With r2SCAN meta-GGA, we obtain for cubic GaLi3 in Fm-3m, no. 225 (ε_biax = -3.6% in the (110) plane, all other strains zero) (remark: without LO-TO splitting) an ω_max(Γ) of 437 cm^-1.